Simulation summary

- AlP3 (R-3m), (10-11) surface, 10.2 Å film: LDA electron affinity (EA) 4.3 eV
- NiC4N2H8O4 (C2/m): PBEsol+U+SOC net spin moment 0.1 Bohr magnetons per atom